Simulation summary

r²SCAN+rVV10 gives the reaction aniline → NHPh* + H* (by N-H scission, opening one of the surface's Si-N bonds) on β-Si₃N₄(0001) (surface groups per nm²: 6.0 Si-H, 6.0 NH) (slab cell with a surface area of 1.50 nm²) a d_H-N (new bond, product state) of 1.01 Å and a d_N-Si (new bond, product state) of 1.75 Å.

r²SCAN+rVV10 predicts that the reaction AcOH → OAc* + H* (by O-H scission, with the H going to the surface's N; AcOH = acetic acid) on TiN (100), bare (slab cell with a surface area of 1.16 nm²) has a d_H-N (new bond, product state) of 1.02 Å.